Computed values

La4PN3 in Pm-3m was studied in PBE, where its energy of formation equals -1.16 eV/atom.
The (110) facet of BFeNi in Fmmm (thickness t = 7.1 Å) was studied in PBEsol, where its surface energy equals 2.75 J/m2.
Within PBEsol, the (001) facet of NiSi in Pmmn (thickness t = 18.7 Å) is found to have a surface energy of 2.14 J/m2.
Within r2SCAN, HgMg4Te5 in I-4 is found to have a calculated band gap of 2.17 eV.
Within PET-MAD-S 1.6 (machine-learned potential), V substituting for Re in WReO6 in P4/mmm (1 in 4) is found to have a substitution energy of -1.32 eV.
The (11-20) facet of C2SiZr in R3m (thickness t = 9.9 Å) was studied in LDA (remark: doubtful: it includes the strain energy of another functional's geometry), where its surface energy equals 1.51 J/m2.
The (100) surface of Li3PS4 in I-42m (11.1 Å film) was studied in PW91, where its calculated band gap equals 2.33 eV.
The (11-20) surface of InGaAlP3 in P3m1 (4.0 Å film) was studied in LDA, where its electron affinity equals 4.00 eV.
The (100) facet of F8PdPt in C2 (thickness t = 6.7 Å) was studied in PBE, where its electron affinity equals 8.57 eV.
A neutral In-site vacancy in Al3InO6 in R3 (supercell of 40 atoms) was studied in PBEsol, where its calculated widest gap near the Fermi level equals 3.328 eV and its calculated gap between filled and empty levels equals 0.021 eV.
Within r2SCAN, a neutral S vacancy (site 3 of 7) in Sn4S7Se in P1 (24-atom cell, from the pure elements) (remark: doubtful: it includes the strain energy of another functional's geometry) is found to have a defect formation energy of 1.83 eV.
When Bi2Mg3 (P-3m1) is measured, a = 4.666, c = 7.401 Å (D5_2 (La2O3 type)) and the density is 5.945 g/cm³ (298 K). α-Bi2Mg3 was studied in PBEsol, where its lattice constant a equals 4.658 Å, its lattice constant c equals 7.328 Å, its density equals 5.920 g/cm³, its mean distance to the nearest neighbour equals 2.957 Å and its shortest distance between two atoms equals 2.913 Å.
Within PET-OMat-S+D3(BJ) (machine-learned potential), Mo2S3Te in Cm (remark: without LO-TO splitting) is found to have a top optical phonon of 442 cm-1.
The (100) facet of CuHfZr in I4mm (thickness t = 7.9 Å) was studied in r²SCAN+SOC, where its density of states within about 0.2 eV of the Fermi level equals 0.939 states/eV per atom.
Experiment gives O2Zr (phase not stated) an electron affinity of 2.5 eV. The (001) facet of rutile-type O2Zr (thickness t = 4.9 Å) was studied in HSE06@PBE, where its electron affinity equals 1.54 eV.
Within r2SCAN, a neutral Se-site vacancy (site 3 of 3) in a sheet of Ge2SSe3 (supercell of 36 atoms) is found to have a density of states within about 0.4 eV of the Fermi level of 0.179 states/eV per atom.